DFT results

orthorhombic AlCuAgNi [Pmmm]
functional: EAM (force field)
remark: doubtful: it relaxed to a cell whose proportions differ from the given one's by over 8%
lowest q = 0 optical phonon frequency ν_opt (minus sign if imaginary): 115.7 1/cm

cubic Cu4YCa [F-43m]
functional: DFT (PBEsol)
lowest q = 0 optical phonon frequency ν_opt (minus sign if imaginary): 98.96 1/cm

tetragonal Cu8Ru [I4/mmm]
functional: PET-OMat-S (machine-learned potential)
lowest q = 0 optical phonon frequency ν_opt (minus sign if imaginary): 132.2 1/cm

monoclinic C18H12N2O2 [C2]
functional: PET-OMat-S+D3(BJ) (machine-learned potential)
lowest q = 0 optical phonon frequency ν_opt (minus sign if imaginary): 62.45 1/cm

monoclinic SnHgNa2SSe3 [Cm]
functional: PET-OMAD-S (machine-learned potential)
lowest q = 0 optical phonon frequency ν_opt (minus sign if imaginary): 44.66 1/cm

rhombohedral InZn2La4 [R-3m]
functional: DFT (PBEsol)
lowest q = 0 optical phonon frequency ν_opt (minus sign if imaginary): 29.20 1/cm

orthorhombic CuIr3La4 [Pmm2]
functional: PET-OMat-S (machine-learned potential)
lowest q = 0 optical phonon frequency ν_opt (minus sign if imaginary): 32.85 1/cm

orthorhombic Pt3Fe3V2 [Pmmm]
functional: MACE-MPA-0 (machine-learned potential)
lowest q = 0 optical phonon frequency ν_opt (minus sign if imaginary): 78.08 1/cm

HoSb2O4Cl [P4/mmm]
functional: SevenNet-0 (machine-learned potential)
lowest q = 0 optical phonon frequency ν_opt (minus sign if imaginary): 64.12 1/cm

CClN [P4/nmm]
functional: PET-MAD-S 1.6+D3(BJ) (machine-learned potential)
lowest q = 0 optical phonon frequency ν_opt (minus sign if imaginary): 67.36 1/cm

tetragonal Be4CdS2Se3 [I-4m2]
functional: DFT (r2SCAN)
lowest q = 0 optical phonon frequency ν_opt (minus sign if imaginary): 50.19 1/cm

CoAu3 [I4/mmm]
functional: DFT (LDA)
remark: not the ground state
lowest q = 0 optical phonon frequency ν_opt (minus sign if imaginary): 95.30 1/cm